{"compound": "cubic Cs2CaMnF6", "space_group": "Fm-3m", "system": "neutral F vacancy (VF), 30 atoms per supercell, pure elements as reference", "method": "DFT-LDA", "remark": "doubtful: it includes the strain energy of another functional's geometry", "formation energy E_f [eV]": 6.57}